Calculated properties

decomposition of adsorbed cyclo[CH2CH2CH2CHCHCH] to adsorbed 1,3-cyclohexadiene and adsorbed H on Ir(211), chd: 1,3-cyclohexadiene / optB88-vdW//rev-vdW-DF2 (remark: not checked against measurements) / energy change of the surface reaction, each species adsorbed on its own: -0.50 eV
amorphous Si3N4 with 4.3 NH2 and 4.3 NH per nm², reaction Ru(tmm)(CO)3 → Ru(tmm)(CO)2* + CO (Ru(tmm)(CO)3 = tricarbonyl(trimethylenemethane)ruthenium) at a full inhibitor layer of HCOOH (bound by HCOOH + NH2* → CHO2* + NH3; 4.3 per nm²), 1.16 nm² cell / optB88-vdW//r²SCAN+rVV10 (remark: not checked against measurements; its edge-sharing tetrahedra may be unusually reactive; one patch of a glass that a learned potential made; the slab has a lower form) / energy change of reaction from isolated reactants to adsorbed products: 0.32 eV / E(separated products) − E(separated reactants): 0.70 eV
a free-standing (001) film of 8 cation layers cut from tetragonal (P42/nmc) HfO2, indexed on a 3.6 × 3.6 × 5.2 Å cell, in-plane lattice relaxed, with areas as cut, bare / r²SCAN+rVV10 (remark: not checked against measurements) / energy of the parent bulk crystal relative to the bulk monoclinic (P21/c) phase: 127.8 meV per cation
Cu_3 on bare CoSi2(111) terminated by a Si-Co-Si trilayer, most favorable adsorption geometry found, cluster unreacted with the surface / RPBE (remark: the same calculation in r2SCAN+rVV10 missed its lab check) / cluster binding energy per atom vs. separated adatoms on the surface (positive = bound): -0.44 eV / ΔE per atom relative to bulk metal: -0.16 eV / E_b = (E_slab + n E_atom − E_cluster/slab)/n: 3.20 eV
otherwise clean adatom-terminated Si(111)(2×2), reaction CH3* + H* → CH4(g) (recombinative desorption) at an adatom and the nearest rest atom (Si-CH3 and Ge-H), in-plane supercell area 1.54 nm² / HSE06-D3(BJ)//r²SCAN+rVV10 (remark: r2SCAN+rVV10 missed its lab check on barriers) / reaction barrier: 3.05 eV / E_a,rev (from adsorbed products): 1.98 eV
reaction CF3SH(g) → CF2SH(g) + F(g), parent molecule: trifluoromethanethiol / r²SCAN-D4//ωB97X-D3(BJ) (remark: not checked against measurements) / D_0: 5.02 eV
Cu (copper), diffusion of Cu-site W via Cu vacancies, path: the lowest for long-range travel / PBEsol (remark: a rival form or path lies close; this method missed its lab check) / lowest principal value of the elastic dipole difference, saddle point minus orientation-averaged ground state (positive = expansive): -6.8 eV / intermediate principal value of the saddle-point elastic dipole tensor relative to the orientation-averaged ground state (positive = expansive): -1.4 eV / highest principal value of the activation elastic dipole tensor (saddle point minus orientation-averaged ground state, positive for expansion): 4.7 eV
the reaction Al(CH3CH(CH3)O)I2* → AlI2* + CH3CH(CH3)O* on Al-terminated Al3Ti(110) / harmonic transition-state theory on optB88-vdW//rev-vdW-DF2 (remark: the same calculation in rev-vdW-DF2 missed its lab check on barriers) / log10 of the rate constant of the forward reaction in s⁻¹ at 200 °C: 4.3 / log10 of the rate constant of the forward reaction in s⁻¹ at 300 °C: 5.8 / log10 of the rate constant of the forward reaction in s⁻¹ at 400 °C: 6.8 / lg(k_rev/s⁻¹) at 300 °C, site-normalised, unit coverages: 9.3 / log₁₀ of the surface reaction probability per collision from the gas phase at 300 °C: 0.0
reaction ScCpCl* → Sc(Cp)* + Cl* on Sc/Si-terminated ScSi(010) (axes c < a < b) / harmonic transition-state theory on RPBE//rev-vdW-DF2 (remark: the program warned about an electronic state) / log10 of the rate constant of the forward reaction in s⁻¹ at 200 °C: 6.1 / log10 of the rate constant of the forward reaction in s⁻¹ at 300 °C: 7.4 / log10 of the rate constant of the forward reaction in s⁻¹ at 400 °C: 8.2 / lg(k_rev/s⁻¹) at 300 °C, site-normalised, unit coverages: 13.0
a shorted capacitor of polar (Pca21) ZrO2 (111) between Pt(111) electrodes, 6 cation planes thick, fcc Pt strained to fit the film, abrupt single-domain model, polarization counted from cubic fluorite / PBEsol on r²SCAN+rVV10 geometries (remark: the same calculation in HSE06 missed its lab check) / electron Schottky barrier height with polarization pointing away from the interface: 1.98 eV / electron barrier Φ_e at the interface with positive bound polarization charge: 1.90 eV / p-type Schottky barrier with polarisation pointing away from the interface: 1.84 eV / p-type SBH (polarization into the interface): 1.92 eV
gaseous ReOCl2⁺, triplet, cation of: dichlorooxorhenium / ωB97X-D3(BJ) (remark: a ground state's spin is unsure) / zero-point energy E_ZP: 0.157 eV
amorphous indium gallium zinc oxide with an atomic ratio of In:Ga:Zn = 5:1:6, Ga atom (neighbours O at 1.84, 1.88 and 1.89 Å; H at 1.64 Å; nearest metal Zn at 3.08 Å; 1.64 Å from the defect) at an O vacancy holding one H (charge +1; as H on metal; the missing O was bonded to 1 In, 1 Ga and 1 Zn; nearest metals Ga at 1.8 Å, Zn at 2.0 Å, In at 2.5 Å, Zn at 3.3 Å and In at 3.8 Å) / r2SCAN (remark: such values missed their lab check; a learned potential made the glass; the sign means little, as η is near 1) / ⁷¹Ga NMR quadrupolar coupling parameter C_Q: -16.5 MHz / EFG asymmetry parameter η: 0.99
an isolated pair of neutral Zn and Mo atoms, lowest electronic state found, the interaction energy over the bare nuclei's repulsion / scalar-relativistic r²SCAN (remark: not checked against measurements) / ratio of the interatomic potential to the unscreened nuclear Coulomb repulsion at 0.7 Å: 0.0224 / ratio of the interatomic potential to the unscreened nuclear Coulomb repulsion at 0.8 Å: 0.0150 / ratio of the interatomic potential to the unscreened nuclear Coulomb repulsion at 0.9 Å: 0.0104 / ratio of the interatomic potential to the unscreened nuclear Coulomb repulsion at 1 Å: 0.00734 / ratio of the interatomic potential to the unscreened nuclear Coulomb repulsion at 1.1 Å: 0.00521 / ratio of the interatomic potential to the unscreened nuclear Coulomb repulsion at 1.2 Å: 0.00371
model SiOCH: methylated a-SiO2, 2.8 Si-CH3 nm⁻², 1.4 OH nm⁻², reaction O-H* + SiMe3(OMe) → O-SiMe3* + MeOH (SiMe3(OMe) = methoxytrimethylsilane), supercell area 1.45 nm², p_gas = 10 Pa / transition-state theory on r²SCAN+rVV10 (remark: this method missed its lab check on sticking probabilities; one patch of a glass that a learned potential made; the slab may have a lower form) / E_a(from adsorbed state, 250 °C) in the Arrhenius rate law: 1.40 eV / log10 of the forward prefactor in s⁻¹ at 250 °C, with the adsorbed state as the initial state: 11.7 / common logarithm of the forward reaction rate coefficient (per second, from the adsorbed state) at 250 °C: -1.8 / log10 k_r (reverse reaction, k_r in s⁻¹) at 250 °C: -2.4 / log10 of the reactive uptake coefficient at 250 °C: -12.5
isolated neutral Ti–Ti atom pair, zero of energy at infinitely separated atoms, lowest electronic state obtained / scalar-relativistic MP2 (remark: not checked against measurements; far from CCSD(T), as second order isn't enough) / V(r = 1.2 Å): 20.14 eV / V(r = 1.3 Å): 9.634 eV / V(r = 1.4 Å): 3.178 eV / V(r = 1.6 Å): -3.001 eV / V(r = 1.8 Å): -5.338 eV
InF3 (01-12), reaction In(hfac)2* + F* + Hhfac(g) → In(hfac)3* + HF(g) at a top In atom (originally bonded to 6 F), 1.17 nm² slab cell / RPBE//r²SCAN+rVV10 (remark: not checked against measurements; a state may be metastable; crowded by its periodic images) / ΔE_uptake of the ligand: 1.80 eV